DFT results

capacitor at V = 0 (film: wurtzite Al0.67Sc0.33N (0001), both electrodes: TiN (111) with Ti termination), 8 cation planes thick, ordered alloy with zigzag chains of the rarer cation, rock-salt TiN strained to fit the film, abrupt single-domain model, with 1 N removed and 1 O added for each outermost cation at its top interface, polarized toward the top interface, planes counted from the interface that the polarization points away from by r2SCAN+rVV10 (remark: not checked against measurements; the electrode is strained by up to 5.6%) => average atoms-in-molecules (AIM) charge per cation in cation layer 1 2.14 e, average atoms-in-molecules (AIM) charge per cation in cation layer 2 2.23 e, average atoms-in-molecules (AIM) charge per cation in cation layer 3 2.23 e, average atoms-in-molecules (AIM) charge per cation in cation layer 4 2.23 e, average atoms-in-molecules (AIM) charge per cation in cation layer 5 2.23 e, average atoms-in-molecules (AIM) charge per cation in cation layer 6 2.23 e